amorphous SiO2 with a surface OH density of 4.1 nm⁻², etch step (*O)2SiF2 + HCl(g) + NH3(g) → (*O)SiClF2 + *OH + NH3(g) (HCl breaking the Si-O back bond, with NH3 as the proton's relay; once the site has reacted with 1 HF), cleavage of the 1.61 Å bond of the Si initially coordinated by F at 1.57 and 1.58 Å and O at 1.60 and 1.61 Å, cell area 1.45 nm²; r2SCAN+rVV10 (remark: one patch of a glass that a learned potential made; one site of one small amorphous model; the saddle covers only a later part of the step; the surface is metastable, as it has a lower form; charges from the smooth valence density); q_Bader(reacting Si) at the TS: 3.21 e; q_Bader(reacting O) at the TS: -1.50 e; q_Bader(reacting Cl) at the TS: -0.76 e; q_Bader(reacting N) at the TS: -1.30 e